Calculated properties

Within r2SCAN+rVV10, Rb5AsS4F2 [Amm2] is found to have an energy separation ΔE to the next valence band of 0.06 eV.
MoF₆ [Pnma] was studied in r2SCAN+rVV10, where its ΔHf equals -2.71 eV atom⁻¹.
BaAuIn4 [Cmcm] was studied in DFT-r2SCAN, where its shear modulus equals 24.0 GPa, its E equals 61.8 GPa, its Poisson's ratio equals 0.28, its mass per unit volume equals 8.16 g/cm^3, its bulk modulus −V(∂P/∂V) equals 47.4 GPa and its AU equals 0.64.
Within r2SCAN shifted to the HSE06 gap, Ba3CdRe2O9 [P-3m1] is found to have a refractive index in the long-wavelength limit of 3.07, a high-frequency dielectric constant ε∞ of 9.44, a Δn (long-wavelength limit) of 1.298, a double refraction for 589 nm light of 1.388, an optical absorption edge at 1 μm⁻¹ (direct transitions only) of 1.34 eV and a theoretical absorption edge offset above Eg of 0.09 eV.
Mg₆ZnFeO₈ [P4/mmm] was studied in r2SCAN+U, where its energy above hull (E_hull) equals 21 meV/atom and its mass per unit volume equals 4.32 g/cm^3.
Ga2VBr2Cl6 [P-3] was studied in r2SCAN+U+rVV10, where its largest sphere-integrated spin magnetic moment equals 2.49 μB.
Sr₂LaSi₄ [Immm] was studied in DFT-r2SCAN, where its ⟨ε2^inter⟩ (800–2500 nm) equals 24.
Rb6MnCl8 [Fm-3m] was studied in r2SCAN+U+rVV10, where its depth of the opposite-spin VBM below the overall VBM equals 0.92 eV and its energy of the other spin channel's band edge above the conduction band minimum equals 0.20 eV.